Compound, Symmetry, Case, measured, Functional, Cohesive energy [eV per atom]
ω-WB2, -, -, -, r²SCAN+rVV10, 7.34
MnGa4, Im-3m, -, -, r²SCAN, 3.06
MgCu2, Fd-3m, -, -, r²SCAN, 3.29
CsCl-type TiRu, -, -, -, r²SCAN, 6.33
CdCl2, R-3m, structure relaxed with r2SCAN+rVV10, cohesive energy 2.53 eV per atom, diffusion Monte Carlo, 2.49
Rb2Zn3(SeO3)4, P21/c, -, -, r²SCAN, 3.71
Cu3SbSe4, I-42m, -, -, r²SCAN, 3.28
α-quartz-type GaAsO4, -, -, -, r²SCAN, 4.45
HgTe, F-43m, -, cohesive energy 1.6 eV per atom (298 K), r²SCAN, 1.56
spinel HgCr2S4, -, -, -, r²SCAN, 3.60
SrZrO3, Pnma, -, -, r²SCAN+rVV10, 6.95
Heusler Co2TiAl, -, -, -, r²SCAN, 5.02
HgF, I4/mmm, -, -, r²SCAN, 2.03
Ce3Pd3Bi4, I-43d, -, -, r²SCAN, 4.23
sulvanite-type Cu3NbSe4, -, -, -, r²SCAN+rVV10, 4.32
Bi2WO6, Pca21, -, -, r²SCAN, 5.11